DFT results

Compound & Symmetry & Case & Functional & Result \\
\hline
TaV2W3 & P4/mmm & Re substituting for W (next to 8 V and 6 W), 1 in 12 & r2SCAN & cell parameter a 3.117 Å; unit-cell edge length c 9.367 Å; mean distance between the dopant and its 14 nearest neighbours 2.844 Å; relative variation of the volume per atom -0.434 % \\
SnTeS$_4$ & Pmn2$_1$, orthorhombic & gallium-on-tellurium substitution (GaTe), 1 in 4 & r2SCAN+D3(BJ) & cell parameter a 3.667 Å; cell parameter along the b axis 6.367 Å; unit-cell edge length c 11.88 Å; mean distance between the dopant and its 6 nearest neighbours 2.499 Å; relative variation of the volume per atom -3.285 % \\